According to rMS-RPBEl, Bi substituting for Ge in ZrNiGe (space group P4/nmm, tetragonal) (1 in 8) (remark: doubtful: it includes the strain energy of another functional's geometry) has a substitutional energy of 1.75 eV.
According to DFT-HSE06, YMnC2 (space group P63/mmc, hexagonal) has a density of electronic states g(E) within roughly 0.4 eV on either side of the Fermi level of 0.212 states/eV per atom, a spin polarization near EF of -19.59 % and a maximum spin magnetic moment on a single atom of 3.492 μ_B.
At the DFT (LDA) level, a film with its surfaces parallel to the (11-20) planes of BaYZn2Ge2 (about 8 Å thick (on the ordered crystal's own axes), with Hg for the outermost Zn) shows a vacuum work function of 3.28 eV.
According to DFT-PBEsol, Hg4SSe3 (space group Amm2, orthorhombic) has a theoretical band gap of 0.00 eV.